DFT results

r2SCAN on r2SCAN+rVV10 geometries predicts that a Si atom (in Cl2H3N2Si; bonded to N and 2 Cl, and to N of the surface) of the adsorbed product of the step N-SiCl3* + N2H4 → N-SiCl2(NHNH2)* + HCl (earlier: SiCl4 binds at N-H and loses Cl as HCl) on NH2/NH-terminated β-Si3N4(0001) with 6.0 NH2 nm⁻² and 6.0 NH nm⁻² (coverage 0.67 per nm²) (remark: the product may have lower forms) has an initial-state Bader charge of Si (no core hole) of 3.00 e, a Bader charge on core-ionised Si, counting the hole's positive charge of 2.74 e and a Bader electrons gained by the adsorbate upon core-hole creation (overestimates the charge transfer) of 0.36.